Simulation summary

r2SCAN+D3(BJ) run on HfVSe3Te [P3m1] finished: average DOS within approximately ±0.2 eV of the Fermi level = 0.445 states/eV per atom, spin polarization near EF = 71.32 %, maximum spin magnetic moment on a single atom = 1.547 Bohr magnetons
HSE06 hybrid DFT run on Ru3Ni2Al5 [P2/m] finished: average DOS within approximately ±0.2 eV of the Fermi level = 0.163 states/eV per atom
GAM run on NbNi2Al3 [P4/mmm] finished: average DOS within approximately ±0.2 eV of the Fermi level = 0.405 states/eV per atom, GH = 93.19 GPa, VRH-averaged elastic modulus E = 233.1 GPa, C11 = 264.2 GPa, C12 = 84.60 GPa, C13 = 123.0 GPa
HSE12s run on Mg4RhAg [P4/mmm] finished: average DOS within approximately ±0.2 eV of the Fermi level = 0.236 states/eV per atom
HSE06 hybrid DFT run on SrZnSi [P63/mmc], at the lattice parameters of BaZnSi finished: average DOS within approximately ±0.2 eV of the Fermi level = 0.180 states/eV per atom
r2SCAN+SOC run on SrZrAu2 [P4/mmm], at the lattice parameters of SrZrPt2 finished: average DOS within approximately ±0.2 eV of the Fermi level = 0.792 states/eV per atom, mean Fermi velocity ⟨vF⟩ = 3.631 10⁵ m/s
r2SCAN meta-GGA run on Ti2RuSi2 [Immm] finished: average DOS within approximately ±0.2 eV of the Fermi level = 0.618 states/eV per atom
rev-vdW-DF2 run on NiCu3Mg2 [P-3m1] finished: average DOS within approximately ±0.2 eV of the Fermi level = 0.526 states/eV per atom
HISS run on Be4ZrTi [Immm], (001) biaxial strain, ε = -1% finished: average DOS within approximately ±0.2 eV of the Fermi level = 0.348 states/eV per atom
r2SCAN+SOC run on WV2C2 [R-3m] finished: average DOS within approximately ±0.2 eV of the Fermi level = 0.712 states/eV per atom
DFT (PBEsol) run on DyCuP2 [I-4m2] (remark: doubtful) finished: average DOS within approximately ±0.2 eV of the Fermi level = 1.654 states/eV per atom
OFR2 run on TaS2 [R-3m], -2.4% (0001) biaxial strain, out-of-plane dimension fixed finished: average DOS within approximately ±0.2 eV of the Fermi level = 0.458 states/eV per atom, mean Fermi velocity ⟨vF⟩ = 5.562 10⁵ m/s